Formula  Theory  Remark  Result
ZrO2 with a LaV metal gate  r2SCAN  a learned potential made the glass; this method failed a lab check: effective work function on HfO₂  gate electrode EWF 3.56 eV
SiO2 with an AlCo metal gate  r2SCAN  a learned potential made the glass  gate electrode EWF 4.09 eV; work function Φ of the detached electrode 4.19 eV; unrelaxed Wad 0.539 J/m2
HfSiO4 with a W3Os metal gate  r2SCAN  a learned potential made the glass; this method failed a lab check: effective work function on HfO₂  gate electrode EWF 4.30 eV
HfSiO4 with a CoSb metal gate  r2SCAN  a learned potential made the glass; this method failed a lab check: effective work function on HfO₂  gate electrode EWF 4.68 eV
ZrO2 with a Mg3La metal gate  r2SCAN  a learned potential made the glass; this method failed a lab check: effective work function on HfO₂  gate electrode EWF 3.55 eV
Al2O3 with a W3Re metal gate  r2SCAN  a learned potential made the glass; this method failed a lab check: effective work function on HfO₂  gate electrode EWF 4.16 eV
Al2O3 with a Nb3Hf metal gate  r2SCAN  a learned potential made the glass; this method failed a lab check: effective work function on HfO₂  gate electrode EWF 3.83 eV
HfO2 with a PtSc metal gate  r2SCAN  a learned potential made the glass; this method failed a lab check: effective work function on HfO₂  gate electrode EWF 3.50 eV
Bi3Ba on amorphous Al2O3  r2SCAN  a learned potential made the glass; this method failed a lab check: effective work function on HfO₂  gate electrode EWF 3.55 eV
ZrO2 with a HfRh metal gate  r2SCAN  a learned potential made the glass; this method failed a lab check: effective work function on HfO₂  gate electrode EWF 3.81 eV
Al2O3 with a TiTl metal gate  r2SCAN  a learned potential made the glass; this method failed a lab check: effective work function on HfO₂  gate electrode EWF 3.90 eV
SiO2 with an Al3Mo metal gate  r2SCAN  a learned potential made the glass  gate electrode EWF 3.94 eV; work function Φ of the detached electrode 4.21 eV; unrelaxed Wad 0.557 J/m2
CoPt on amorphous HfSiO4  r2SCAN  a learned potential made the glass; this method failed a lab check: effective work function on HfO₂  gate electrode EWF 4.90 eV
CrHf on amorphous HfO2  r2SCAN  a learned potential made the glass; this method failed a lab check: effective work function on HfO₂  gate electrode EWF 3.50 eV
SiO2 with a CoHf metal gate  r2SCAN  a learned potential made the glass  gate electrode EWF 3.69 eV; work function Φ of the detached electrode 3.36 eV; unrelaxed Wad 2.44 J/m2
SiO2 with a Pd metal gate  r2SCAN  a learned potential made the glass  gate electrode EWF 4.82 eV; work function Φ of the detached electrode 4.95 eV; unrelaxed Wad 0.478 J/m2
HfSiO4 with a Sr metal gate  r2SCAN  a learned potential made the glass; this method failed a lab check: effective work function on HfO₂  gate electrode EWF 3.63 eV
LuPb on amorphous Al2O3  r2SCAN  a learned potential made the glass; this method failed a lab check: effective work function on HfO₂  gate electrode EWF 3.42 eV
Al2O3 with a Co3Cr metal gate  r2SCAN  a learned potential made the glass; this method failed a lab check: effective work function on HfO₂  gate electrode EWF 4.43 eV
HfO2 with a NiRh metal gate  r2SCAN  a learned potential made the glass; this method failed a lab check: effective work function on HfO₂  gate electrode EWF 4.57 eV
ZrO2 with an Y3Ti metal gate  r2SCAN  a learned potential made the glass; this method failed a lab check: effective work function on HfO₂  gate electrode EWF 3.55 eV
Al2O3 with a Ru3Hf metal gate  r2SCAN  a learned potential made the glass; this method failed a lab check: effective work function on HfO₂  gate electrode EWF 4.37 eV
Au3Nb on amorphous HfSiO4  r2SCAN  a learned potential made the glass; this method failed a lab check: effective work function on HfO₂  gate electrode EWF 4.70 eV
Al2O3 with an Al3Mg metal gate  r2SCAN  a learned potential made the glass; this method failed a lab check: effective work function on HfO₂  gate electrode EWF 3.53 eV
ZrO2 with an AuTi metal gate  r2SCAN  a learned potential made the glass; this method failed a lab check: effective work function on HfO₂  gate electrode EWF 3.89 eV
TaW on amorphous HfO2  r2SCAN  a learned potential made the glass; this method failed a lab check: effective work function on HfO₂  gate electrode EWF 3.83 eV
HfO2 with an IrZn metal gate  r2SCAN  a learned potential made the glass; this method failed a lab check: effective work function on HfO₂  gate electrode EWF 4.00 eV
SrTi on amorphous ZrO2  r2SCAN  a learned potential made the glass; this method failed a lab check: effective work function on HfO₂  gate electrode EWF 3.55 eV
HfSiO4 with an AuTc metal gate  r2SCAN  a learned potential made the glass; this method failed a lab check: effective work function on HfO₂  gate electrode EWF 4.86 eV
Al2O3 with a Sr3Hf metal gate  r2SCAN  a learned potential made the glass; this method failed a lab check: effective work function on HfO₂  gate electrode EWF 3.40 eV
HfO2 with an Au3Co metal gate  r2SCAN  a learned potential made the glass; this method failed a lab check: effective work function on HfO₂  gate electrode EWF 4.86 eV
ZrO2 with a Ti3Mo metal gate  r2SCAN  a learned potential made the glass; this method failed a lab check: effective work function on HfO₂  gate electrode EWF 3.77 eV